crystal, space group, system, method, remark, result
gas-phase reaction BCl3(PMe3) → BCl3 + PMe3, -, -, CCSD(T)//PBE0-D3(BJ), -, bond strength as the dissociation enthalpy at T = 298 K 119.7 kJ mol⁻¹
gas-phase reaction TaH3Cp2 → TaH2Cp2 + H, -, -, a collision-limit estimate on ωB97M-V//PBE0-D3(BJ) with Lindemann falloff, not checked against measurements, log10 of the upper-bound first-order rate constant (s⁻¹) at 300 °C under 100 Pa of N2 -6.9
gaseous Me2CO⁺, -, "doublet, cation of: acetone", ωB97X-D3(BJ), -, energy of zero-point vibrations 2.240 eV
decomposition of surface-bound CH3C(CH3)N to surface-bound CH3C(CH2)N and hydrogen adatom on W(110), -, -, RPBE//rev-vdW-DF2, -, activation barrier relative to the adsorbed reactant 0.64 eV
CoW2B2, Immm, -, DFT (PBEsol), not checked against measurements, "total Fermi surface area, summed over both spins 28.5 Å⁻²; average Fermi velocity 4.18 ×10⁵ m/s; DOS at E_F 0.484 states/(eV atom)"
adsorbate-free Sb-terminated Si(001) surface with 2×1 periodicity, -, "neutral Sb atom on Si's site, 2.36 nm² simulation cell", RPBE//r2SCAN+rVV10, r2SCAN+rVV10 missed its lab check; includes a rearrangement of the surface, "E(layer 3, under a dimer row) − E(layer 9) 0.12 eV"
wurtzite ZnO with Cd on 25% of the cation sites, -, "stress-free, one quasi-random Zn36Cd12O48 cell", DFT (PBEsol), the same calculation in HSE06 missed its lab check, calculated E_g (counting any defect levels) 0.31 eV
"O-deficient, Er-doped monoclinic Hf0.5Zr0.5O2 (P21/c), 6.25% of cation sites holding Er and 1.56% of O sites empty for charge neutrality", -, "on a (001) polar-phase template at -2% epitaxial strain, in its own energetically favored orientation, one Hf15Zr15Er2O63 quasirandom configuration", r2SCAN+rVV10, -, Bader charge of Er (average) 2.20 e; Bader charge of Hf (average) 2.71 e; Bader charge of Zr (average) 2.67 e; Bader charge of O (average) -1.35 e